Simulation summary

Crystal & Symmetry & Case & Method & Density of states N(E) averaged over approximately EF ± 0.4 eV [states/eV per atom] \\
\hline
NiAs-type PtSn & - & Bi at the Sn position, 1 out of 16 & r²SCAN & 0.370 \\
ZrNi2Si2 & I4/mmm & As substituting for Ni, 1 in 10 & PBEsol & 0.454 \\